DFT results

| Formula | Symmetry | Method | Result |
|---|---|---|---|
| Li3TaO4 (lithium orthotantalate) | C2/m | r2SCAN + spin-orbit coupling | SOC-induced valence-band spin splitting 0.00 meV; valence-band spin-splitting coefficient α 0.00 eV Å; conduction-band spin splitting 0.00 meV; spin-splitting strength α in the conduction band 0.00 eV Å |
| Br8 Cs6 Sr1 | R-3 | r2SCAN + spin-orbit coupling | SOC-induced valence-band spin splitting 0.00 meV; valence-band spin-splitting coefficient α 0.00 eV Å; conduction-band spin splitting 0.00 meV; spin-splitting strength α in the conduction band 0.00 eV Å |
| Br3 Lu2 | C2/m | r2SCAN + spin-orbit coupling | SOC-induced valence-band spin splitting 0.00 meV; valence-band spin-splitting coefficient α 0.00 eV Å; conduction-band spin splitting 0.00 meV; spin-splitting strength α in the conduction band 0.00 eV Å |
| Cs2 Hg1 Te2 | I4/mmm | r2SCAN + spin-orbit coupling | SOC-induced valence-band spin splitting 0.00 meV; valence-band spin-splitting coefficient α 0.00 eV Å; conduction-band spin splitting 0.00 meV; spin-splitting strength α in the conduction band 0.00 eV Å |
| As1 Ge1 Na1 O5 | C2/c | r2SCAN + spin-orbit coupling | SOC-induced valence-band spin splitting 0.00 meV; valence-band spin-splitting coefficient α 0.00 eV Å; conduction-band spin splitting 0.00 meV; spin-splitting strength α in the conduction band 0.00 eV Å |
| Al1 K3 Se3 | P2_1/c | r2SCAN + spin-orbit coupling | SOC-induced valence-band spin splitting 0.00 meV; valence-band spin-splitting coefficient α 0.00 eV Å; conduction-band spin splitting 0.00 meV; spin-splitting strength α in the conduction band 0.00 eV Å |
| F8 Ge1 Sr2 | C2/m | r2SCAN + spin-orbit coupling | SOC-induced valence-band spin splitting 0.00 meV; valence-band spin-splitting coefficient α 0.00 eV Å; conduction-band spin splitting 0.00 meV; spin-splitting strength α in the conduction band 0.00 eV Å |
| Ba3P2S8 | P21/c | r2SCAN + spin-orbit coupling | SOC-induced valence-band spin splitting 0.00 meV; valence-band spin-splitting coefficient α 0.00 eV Å; conduction-band spin splitting 0.00 meV; spin-splitting strength α in the conduction band 0.00 eV Å |
| Ba2 Ga1 Li1 S4 | P2_1/m | r2SCAN + spin-orbit coupling | SOC-induced valence-band spin splitting 0.00 meV; valence-band spin-splitting coefficient α 0.00 eV Å; conduction-band spin splitting 0.00 meV; spin-splitting strength α in the conduction band 0.00 eV Å |
| At2 H12 Sr7 | P-6 | r2SCAN + spin-orbit coupling | SOC-induced valence-band spin splitting 70 meV; conduction-band spin splitting 13 meV |
| Cs3 S2 Ta1 Te2 | Fmm2 | r2SCAN + spin-orbit coupling | SOC-induced valence-band spin splitting 17 meV; valence-band spin-splitting coefficient α 0.10 eV Å; conduction-band spin splitting 10 meV; spin-splitting strength α in the conduction band 0.25 eV Å |
| C12H15NO | P2_1 | r2SCAN + spin-orbit coupling | SOC-induced valence-band spin splitting 0.00 meV; conduction-band spin splitting 0.00 meV |